Computed values

Formula	Symmetry	Case	Functional	Calculated energy gap [eV]
Fe4Co3Pd	I41/amd	(110) surface, 6.1 Å film	PBEsol+DMFT	0.00
rhombohedral CaLaPTe	R3m	(112̄0)-oriented surface, 15.1 Å thin film	LDA	0.60